The reaction HfH4* → Hf vacancy + HfH4(g) at a top Hf atom (originally bonded to 6 F) on HfF4 in amorphous form (surface unit cell of 1.39 nm²) was studied in rev-vdW-DF2//r²SCAN+rVV10 (remark: not checked against measurements; includes a rearrangement of the surface; one site of one small amorphous model), where its desorption energy of the etch product equals 3.77 eV.

Within RPBE+D4, Mn_Ni at the CSL interface between NiAl(110) and bilayer graphene (1 solute per 1.04 nm², 9:20 surface-cell coincidence, twist 30°, graphene strain 0.8% and -1.2%) (remark: the same calculation in r2SCAN missed its lab check; an idealized interface, with no sites tried inside the graphene) is found to have a Rice-Wang change in the work of separation per solute atom (negative if embrittling) (solute on the NiAl fracture surface) of 0.03 eV.

the reaction AlH(CH3)2* → Al(CH3)2* + H* on Al-terminated θ-CuAl2(001) precovered with 2.2 dmap per nm² (1.83 nm² cell, dmap: 1-dimethylamino-2-propoxide) was studied in harmonic transition-state theory on rev-vdW-DF2 (remark: this method missed its lab check on clean surfaces' barriers; the layer rearranges into a higher form than its reference, and a lower one may exist; the surface itself rearranges), where its log10 of the forward rate constant in s⁻¹ (200 °C) equals 8.2, its log10 of the forward rate constant in s⁻¹ (300 °C) equals 9.1 and its log10 of the forward rate constant in s⁻¹ (400 °C) equals 9.7.

Within r²SCAN+rVV10, the reaction GeH4(g) → GeH3* + H* (dissociative adsorption; GeH3 goes to the In rest atom and H to the In adatom) at an adatom and the nearest rest atom (bare In and bare In) on clean InN(0001) with a 2×2 In-adatom reconstruction (surface cell area 1.30 nm²) (remark: not checked against measurements; its electronic state is in doubt; the path was followed in a higher electronic state) is found to have a reaction energy (from the separated reactants to the product) of -1.36 eV.

Within ωB97M-V//ωB97X-D3(BJ), the gas-phase dissociation NiF(iPr-amd)⁻ → NiF + iPr-amd⁻ (iPr-amd: N,N'-diisopropylacetamidinato) (remark: not checked against measurements) is found to have a dissociation energy at 0 K of 3.09 eV.

Within ωB97X-D3(BJ), the MoF5 + SiH2I2 → MoF4I + SiH2FI TS (ligand exchange, gas phase) (via the spin-doublet route) is found to have a Si-F distance (forming bond) of 1.81 Å and a Si-F Mayer bond order (forming bond) of 0.58.

Within r²SCAN+rVV10, the etch step (*N)SiF3 + HCl(g) + NH3(g) → *NH + NH3(g) + SiClF3(g) (HCl breaking the last Si-N back bond, with NH3 as the proton's relay; once the site has reacted with 2 HF) on β-Si3N4(0001) with 6.0 NH2 and 6.0 NH per nm² (1.50 nm² cell) is found to have a highest occupied level of the slab (before the step, relative to vacuum) of -4.72 eV, a lowest unoccupied level of the slab (before the step, relative to vacuum) of -0.74 eV, a highest occupied level of the slab (after the step, with any gaseous product gone, relative to vacuum) of -4.27 eV and a lowest unoccupied level of the slab (after the step, with any gaseous product gone, relative to vacuum) of -0.55 eV.

An S atom (bonded to 2 O, and to O of the surface) of intact adsorbed SO2 on hydroxylated m-HfO2(-111) with terminal and bridging OH coverages of 2.3 and 2.3 nm⁻² (adsorbed at an areal density of 0.76/nm²) was studied in r²SCAN on r²SCAN+rVV10 geometries, where its Bader charge of S (ground state) equals 2.49 e.

The solute element Pt at the (111)-oriented free surface of Cu (copper) (Fm-3m, No. 225) (close-packed, square-faceted A steps separated by 12.4 Å terraces on unreconstructed vicinal (557), one Pt for every 7.6 Å of step) was studied in RPBE on rescaled PBEsol geometries (remark: the same calculation in r2SCAN+rVV10 missed its lab check; the binding is too near zero to tell its sign), where its binding energy to the step (from its best terrace site to its best step site, positive if it gathers at steps) equals 0.02 eV, its change in the step energy per length (on moving the Pt from the terrace to the step) equals -3 meV/Å, its log10 of the ratio of its best step site's occupancy to its best terrace site's (dilute Boltzmann estimate at 25 °C) equals 0.4, its log10 of the ratio of its best step site's occupancy to its best terrace site's (dilute Boltzmann estimate at 200 °C) equals 0.3 and its log10 of the ratio of its best step site's occupancy to its best terrace site's (dilute Boltzmann estimate at 400 °C) equals 0.2.

A scandium dopant on an aluminum site in alpha-alumina (R-3c, No. 167) (charge state -1, 1 unpaired electron, free-carrier scattering neglected, defect concentration 1 × 10²⁰ cm⁻³) was studied in r²SCAN + T-matrix and Boltzmann transport (remark: this method missed its lab check on dopants that give free carriers; the defect's scattering is probably a little low; leaves out scattering by the defect's spin or reorientation), where its lattice thermal conductivity at 300 K (perpendicular to c) equals 33.1 W/(m K) and its lattice thermal conductivity at 300 K (along c) equals 34.0 W/(m K).

Within r²SCAN-D4//ωB97X-D3(BJ), the gas-phase oxidative addition TaHCp2 + HF → TaH2Cp2F (remark: the same calculation in ωB97M-V missed its lab check on transition metals' reaction enthalpies; strong spin-orbit coupling is left out) is found to have a reaction enthalpy at 298 K of -189.7 kJ/mol.

Within vdW-DF2, CO adsorbed on bare TaC(100) (coverage 0.78 per nm², intact) (remark: the same calculation in r2SCAN+rVV10 missed its lab check) is found to have an adsorption energy (negative if bound) of -0.93 eV.

A surface Ir atom (bonded to 9 Ir, and to C and Ir of the adsorbate; 0.3 Å above the adsorbate-free surface's top heavy atom) beside intact adsorbed (1,3-cyclohexadiene)(methylcyclopentadienyl)iridium on clean (111) surface of iridium (adsorbed at an areal density of 0.98/nm²) was studied in r²SCAN+rVV10 (remark: partly dissociated, with a bond stretched by over 18%), where its shortest bond length Ir-Ir equals 2.70 Å, its longest bond length Ir-Ir equals 2.89 Å, its bond length Ir-C (to the adsorbate) equals 2.16 Å and its bond length Ir-Ir (to the adsorbate) equals 2.80 Å.

A surface O atom (bonded to H and Si, and to La of the adsorbate; 0.2 Å below the adsorbate-free surface's top heavy atom) beside the adsorbed product of the step O-La(C5H5)2* + O3 → O-La(C5H5)(C5H5O3)* (earlier: LaCp3 binds at O-H and loses Cp as CpH) on α-cristobalite SiO2(101) with 4.9 single silanols per nm² (coverage 0.61 per nm²) was studied in PBEsol ΔSCF on r²SCAN+rVV10 geometries (remark: its lab check passed, but had no case like this; the product may have lower forms), where its core-level O 1s binding energy (from the vacuum level of the adsorbate-free surface, calibrated to one measured line) equals 537.89 eV and its core-level O 1s binding-energy shift (relative to the substrate's own line) equals -0.05 eV.

Within DFT (r2SCAN), the tetragonal polymorph of ZrO2 (P42/nmc) with 6.25% of its cation sites taken by Ge and 6.25% by Sn (fully relaxed, single Zr28Ge2Sn2O64 SQS) (remark: not checked against measurements) is found to have a shortest edge of the pseudocubic cell of 5.073 Å, a middle edge of the pseudocubic cell of 5.081 Å and a longest edge of the pseudocubic cell of 5.269 Å.

A carbon dopant on an oxygen site complexed with an yttrium dopant on a hafnium site in ordered Hf0.5Zr0.5O2 (Pc, No. 7) (ordered alloy, ground-state structure in each charge state) was studied in DD-r²SCAN (remark: not checked against measurements), where its relaxation volume (charge -1, Fermi level at the valence band top) equals 10.9 Å³, its relaxation volume (charge -1, Fermi level at the conduction band bottom) equals 8.7 Å³, its slope of the formation energy with tensile biaxial strain in the (001) plane (charge -1, Fermi level at the valence band top) equals -97 meV/% and its slope of the formation energy with tensile strain under uniaxial stress along [100] (charge -1, Fermi level at the valence band top) equals -57 meV/%.